When GaAl2N3 (Cm) (Cm order with 39% unlike pairs) is calculated with DFT-PBEsol, the relative energy vs. the Cm ordering with 44% heteroatomic pairs is 0.361 meV per atom.
We ran PET-OMat-S (machine-learned potential) on monoclinic Ga3PAs2 (Cm, No. 8) and found that its relative energy vs. the Cm ordering with 44% heteroatomic pairs is 1.057 meV per atom.
When monoclinic ordered AlAs0.5Sb0.5 (Cm, No. 8) (Cm order with 61% unlike pairs) is calculated with DFT-PBEsol, the relative energy vs. the Cm ordering with 44% heteroatomic pairs is -9.586 meV per atom.
When monoclinic CdZn2Te3 (Cm, No. 8) (Cm order with 50% unlike pairs) is calculated with DFT-PBEsol (remark: doubtful: it includes the strain energy of another functional's geometry), the relative energy vs. the Cm ordering with 44% heteroatomic pairs is -6.484 meV per atom.